{"compound": "ScRhTe", "space_group": "F-43m", "method": "r²SCAN", "bulk modulus [GPa]": 121}